Simulation summary

## non-crystalline In-Zn oxide of metal composition In:Zn = 5:1, In atom (bonded to 6 O at 2.13 to 2.28 Å) (the lower in coupling of 2 such), undefected host, quenched structure no. 5
HSE06 on r2SCAN geometries results
remark: such values missed their lab check, which had only other elements; a learned potential made the glass
quadrupole coupling C_Q of ¹¹⁵In: 56 MHz

## Ge(100)-(2×1) fully covered by OH–Ge–Ge–H dimers, all oriented the same way within the row, etch step (*Ge)2(*GeH)Ge(OH) + HF(g) + H2O(g) → (*Ge)2GeF(OH) + *GeH2 + H2O(g) (HF breaking the Ge-Ge dimer bond, with H2O as the proton's relay), Ge centre, initial d(Ge–O) = 1.80 Å, d(Ge–Ge) = 2.44, 2.45, 2.51 Å, breaking the bond initially 2.51 Å long, 1.28 nm² cell
RPBE//r2SCAN+rVV10 results
remark: not checked against measurements
co-adsorption energy of both molecules before reaction (negative if bound): -0.78 eV
reaction energy (from the separated reactants to the separated products): -0.09 eV
reaction energy (from the separated reactants to the adsorbed products, before desorption): -0.30 eV
desorption energy of the gaseous product: 0.21 eV

## bare amorphous Al2O3, C atom (in C2H5S; bonded to 3 H and C) of reacted EtSH (split into C2H5S (on Al) and H (on O)), coverage 0.90 per nm²
PBEsol ΔSCF on r2SCAN+rVV10 geometries results
remark: its lab check passed, but had no case like this; one small patch, and a learned potential made the glass; other products may be lower
core-level C 1s binding energy (from the vacuum level of the adsorbate-free surface, calibrated to one measured line): 289.74 eV

## CH3CNCH3* → CH3NCCH2* + H* on the Al-terminated Ni2Al3(10-11) surface
harmonic transition-state theory on rev-vdW-DF2 results
remark: this method missed its lab check on barriers
log10 of the forward rate constant in s⁻¹ (200 °C): 2.2
log10 of the forward rate constant in s⁻¹ (300 °C): 4.1
log10 of the forward rate constant in s⁻¹ (400 °C): 5.5
log10 of the backward rate constant in s⁻¹ (300 °C, per site at unit coverages): 1.5

## the product complex of the gas-phase ligand exchange ReF6 + AlH3 → ReHF5 + AlH2F, doublet
r2SCAN-D4//ωB97X-D3(BJ) results
remark: not checked against measurements; strong spin-orbit coupling is left out
enthalpy at 298 K relative to the separated reactants: -199.8 kJ/mol

## non-crystalline In-Zn oxide of metal composition In:Zn = 2:1, O atom (bonded to 4 In; 2.60 Å from the defect) at an O vacancy (charge 0; the missing O was bonded to 3 In; nearest metals In at 1.6 Å, In at 2.0 Å, In at 2.4 Å, Zn at 3.1 Å and In at 3.5 Å)
LAK on r2SCAN geometries results
remark: such values missed their lab check; a learned potential made the glass
quadrupole coupling C_Q of ¹⁷O: -1.53 MHz

## In2O3 in the amorphous phase, O atom (bonded to 4 In; 3.57 Å from the defect) at an O vacancy holding one H (charge +1; as H on metal; the missing O was bonded to 4 In; nearest metals In at 2.0 Å, In at 2.3 Å, In at 2.4 Å, In at 2.8 Å and In at 4.0 Å)
r²SCAN results
remark: such values missed their lab check; a learned potential made the glass
quadrupole coupling C_Q of ¹⁷O: -2.68 MHz
field-gradient asymmetry η: 0.25

## amorphous indium gallium zinc oxide with an atomic ratio of In:Ga:Zn = 1:2:1, O atom (of a hydroxyl; neighbours Zn at 2.02 Å (which has 4 O), In at 2.22 Å (6 O), In at 2.28 Å (6 O); H at 0.989 Å; 0.99 Å from the defect) at interstitial H (charge -1; as a hydroxyl; nearest metals Zn at 2.3 Å, Ga at 2.6 Å, In at 2.7 Å, In at 2.7 Å and In at 2.8 Å)
HSE06 ΔSCF on r2SCAN geometries results
remark: a learned potential made the glass; metals trap two of the electrons, and in HSE06 such forms are almost never as stable as charge +1; includes a lasting rearrangement of the glass; without the cell's charged background, about 0.2 eV higher per unit of positive charge
core-level O 1s binding-energy shift (relative to its element's mean in the defect-free film): 1.22 eV

## Sr/Hf co-substituted AlN in the layered hexagonal phase, kept flat, with cation-site fractions of 12.5% and 12.5%, respectively, σ = 0, single SQS configuration, Al36Sr6Hf6N48
r²SCAN results
remark: not checked against measurements
energy relative to the wurtzite phase: 214.4 meV per formula unit

## cubic cuprous oxide (space group Pn-3m), Zn atom occupying a Cu lattice site paired with a vacant Cu site, charge 0, atom: Zn with 4 O at 2.02 Å, part of the defect
HSE06 ΔSCF on r2SCAN geometries results
remark: such values missed their lab check, which had only other elements
core-level Zn 2p binding-energy shift (relative to Zn on Cu's site at charge +1): -1.55 eV

## reaction Ru(cymene)(chd)* → Ru(cyclo[CH2CHCHCHCHCH])(cymene)* + H* on Ru(10-15) precovered with 5.9 CO per nm², 1.69 nm² cell, chd: 1,3-cyclohexadiene, cymene: p-cymene
harmonic transition-state theory on optB88-vdW//rev-vdW-DF2 results
remark: the same calculation in rev-vdW-DF2 missed its lab check on clean surfaces' barriers; the barrier may be too high, as the path starts above the reactants' lowest state; any barrier to entering the layer is left out; may be too fast, as any rise to the separated fragments isn't counted
log10 of the reaction probability per collision from the gas (300 °C, if the layer doesn't block it): 0.0

## Sb_Ti defect at a depth of 1.0 Å in Si-terminated C49-TiSi2(021), a < c < b axis convention, Sb leaves the site on relaxation
BEEF-vdW on rescaled rev-vdW-DF2 geometries results
remark: the same calculation in rev-vdW-DF2 missed its lab check on pure metals; the real surface would probably be partly covered by its own adatoms; metastable, as the impurity lies lower away from the site; reference state: metastable, as a structure with a displaced host atom lies over 1 eV lower
segregation energy (from the like site 4.5 Å deep, negative if this site is favored): -3.41 eV